Simulation summary

ScAl₅N₆ (P3m1), +1.5% biaxial strain parallel to (0001) by DFT-PBEsol -> lowest Γ-point phonon frequency excluding acoustic modes (imaginary reported as negative) 95.06 cm^-1, average lattice thermal conductivity at 300 K 89.08 W m⁻¹ K⁻¹, lattice thermal conductivity perpendicular to the c axis at 300 K 114.6 W m⁻¹ K⁻¹, lattice thermal conductivity (κ_xx + κ_yy + κ_zz)/3 at 300 K with one isotope per element 89.15 W m⁻¹ K⁻¹
B19 TiAu (Pmma) by DFT-PBEsol -> lowest Γ-point phonon frequency excluding acoustic modes (imaginary reported as negative) 77.28 cm^-1